Calculated properties

formula  space group  method  λe-ph
CaZrAl4  R-3m  linear response in PBEsol  0.32